Simulation summary

| Crystal | Symmetry | System | Method | Remark | Result |
|---|---|---|---|---|---|
| triclinic La₆SnTe₇ | P-1, #2 | - | RPBE | - | adsorption energy of H by RPBE 0.33 eV |
| hexagonal Zr₂MoC₃ | P6₃/mmc, #194 | (20-21) facet | r²SCAN | perhaps lowered by a distortion | surface energy 2.8 J/m² |
| monoclinic Cu₂Mo₄O₁₃ | P2/c, #13 | - | r²SCAN | - | magnetic moment 0.0 μB per atom |
| cubic NaBa₄B₃N₆ | Im-3m, #229 | (211) facet | r²SCAN | - | ionization energy 3.1 eV |
| monoclinic ordered InGa₀.₅Al₀.₅O₃ | Cm, #8 | - | r²SCAN | - | bulk modulus 158 GPa |
| tetragonal PaOs₂Si₂ | I4/mmm, #139 | (001) facet | RPBE | - | adsorption energy of H by RPBE -0.32 eV |
| ScHf5N3 | C2/m | - | r²SCAN | - | adsorption energy of F by r2SCAN -3.02 eV |
| hexagonal CsZr₂W₇Si₁₈N₃₆ | P-6m2, #187 | - | r²SCAN | - | density 4.98 g/cm³; cohesive energy 6.18 eV/atom; states at Fermi level 0.157 per eV per atom |
| triclinic Na₃Ge₃TaSi₂O₁₄ | P1, #1 | - | HSE | - | calculated band gap 4.9 eV |
| pyrochlore Pb₄Ru₄O₁₃ | - | (111) facet | r²SCAN+rVV10 | - | surface energy 1.1 J/m² |
| orthorhombic PbGe₄O₁₀ | Pnnm, #58 | - | r²SCAN+rVV10 | - | shear modulus 119 GPa; Young's modulus 303 GPa |
| SbSe2 | C2/m | - | r²SCAN+rVV10 | - | shear modulus 14 GPa; Young's modulus 36 GPa |
| Y2Si3 | Cmcm | (010) surface | r²SCAN | on (010), next to Si and Y | barrier to splitting gaseous N2 in r2SCAN 0.20 eV; barrier to splitting adsorbed N2 in r2SCAN 0.93 eV; transition-state energy for splitting N2 in r2SCAN 0.20 eV; energy of N2's fragments side by side in r2SCAN -1.48 eV |
| Mg₂InO₂(BO₃) ludwigite | - | - | r²SCAN+rVV10 | - | density 4.58 g/cm³; energy above competing phases 4 meV/atom; cohesive energy 5.62 eV/atom |
| tetragonal Ta₂Co₂GaSb | I-42d, #122 | (110) facet, spin polarization neglected | r²SCAN+rVV10 | - | ionization energy 4.5 eV |
| hexagonal NaYPt₆Au₂B₂ | P6/mmm, #191 | - | r²SCAN | - | volume 17 Å³ per atom |